| Crystal | Symmetry | Case | Functional | Remark | Result |
|---|---|---|---|---|---|
| thallium tungsten oxide (Tl₄WO₅) | I4, #79 | - | DFT (r2SCAN) | without LO-TO splitting | highest zone-center phonon frequency 757 cm⁻¹ |
| ZnGa₂SeS₃ | Pnma, #62 | - | HSE06+D3 | - | volume 21.3 Å³ per atom |
| radium cadmium oxide (Ra₂CdO₃) | Imm2, #44 | - | r2SCAN+rVV10 | - | density 8.41 g/cm³; energy above competing phases 50 meV/atom; cohesive energy 4.33 eV/atom |
| molybdenum gallium carbide (Mo₄Ga₂C₃) | P6̄m2, #187 | - | DFT (r2SCAN) | - | shear modulus 141 GPa; Young's modulus 352 GPa |
| Tl₃₁Bi(P₂O₇)₈ | Cm, #8 | - | DFT (r2SCAN) | - | volume 17.4 Å³ per atom |
| LiMg₂(OH)₂F₃ | P3m1, #156 | - | r2SCAN+rVV10 | - | density-of-states mass of the electrons 0.93 mₑ; density-of-states mass of the holes 8.92 mₑ; electrons' least distance to the next band, among the states near their edge 1.25 eV; electron mass in the lightest direction 0.73 mₑ; electron mass in the heaviest direction 1.95 mₑ; distance from the electrons' edge to the other spin's 0.00 eV |
| W₄PoTe₁₁O₄₈ | P1̄, #2 | - | r2SCANh | - | volume 11.8 Å³ per atom |
| BSb | F-43m | - | DFT (r2SCAN) | - | density 6.09 g/cm³; energy above competing phases 305 meV/atom; cohesive energy 4.04 eV/atom |
| Y-Pd compound Y₂Pd | Pnma, #62 | - | DFT (r2SCAN) | - | mean surface energy of the equilibrium shape 1.13 J/m²; share of the equilibrium shape on its main form of face 26 %; flatness of the equilibrium shape 1.02; elongation of the equilibrium shape 1.04; sphericity of the equilibrium shape 0.96; formation energy of a 5 nm particle -0.398 eV per atom |
| strontium palladium oxide (SrPdO₃) | Cmcm, #63 | - | hybrid DFT (HSE06) | - | calculated least direct gap 2.13 eV |
| cobalt gallium germanide (Co₂GaGe₂) | P3̄m1, #164 | - | DFT (r2SCAN) | - | volume 13.4 Å³ per atom |
| Hg₃(BF₄)₂S₂ | I4̄, #82 | (001)-oriented surface | r2SCAN+rVV10 | the crystal distorts in a learned potential | semilocal ionisation energy 9.76 eV; semilocal electron affinity 8.86 eV |
| W-Re compound WRe | Amm2, #38 | (100)-oriented surface, slab: large | DFT (r2SCAN) | - | adsorption energy of H2O by r2SCAN -1.01 eV; adsorption energy of NH3 by r2SCAN -1.33 eV; adsorption energy of H2O less that of NH3 by r2SCAN 0.32 eV |
| Hf-Co-Zn compound HfCo₂Zn | Fm3̄m, #225 | - | DFT (r2SCAN) | - | largest atomic moment 1.18 μB; magnetisation 0.00 T; size of the spin polarisation at Fermi level 0.00 %; lead of parallel spins over the best other order -68 meV per magnetic atom |
| barium bismuth selenide (Ba₄BiSe₃) | Pm3̄m, #221 | - | r2SCAN+rVV10 | - | net magnetic moment 0.11 μB per atom |
| lutetium hafnium vanadium oxide (Lu₃HfV₄O₁₂) | Pm, #6 | - | DFT (r2SCAN) | - | net magnetic moment 0.00 μB per atom |
| Ti3Co4Cu | R-3m | - | DFT (r2SCAN) | - | bulk modulus 167 GPa |
| sodium zirconium arsenate | R3̄c, #167 | - | DFT (r2SCAN) | - | net magnetic moment 0.00 μB per atom |
| molybdenum tetrasulfide | I4/mcm, #140 | - | r2SCAN+rVV10 | - | density 3.48 g/cm³; energy above competing phases 352 meV/atom; cohesive energy 3.88 eV/atom |
| Zr₃AlGe₂Si₃ | Fdd2, #43 | - | DFT (r2SCAN) | - | net magnetic moment 0.00 μB per atom |
| Zn₂O(CN₂) | P4̄m2, #115 | - | hybrid DFT (HSE06) | - | calculated least direct gap 4.03 eV |
| alpha-lithium gallate | - | (101̄7)-oriented surface | DFT (r2SCAN) | - | surface energy 1.01 J/m² |
| Sc3SbTe2 | Immm | - | r2SCAN+rVV10 | 94% if the elements aren't told apart | share of the equilibrium shape on its main form of face 60 % |
| ZrVGe | P4/nmm | - | DFT (r2SCAN) | - | density 6.99 g/cm³; energy above competing phases -88 meV/atom; states at Fermi level 0.43 per eV per atom |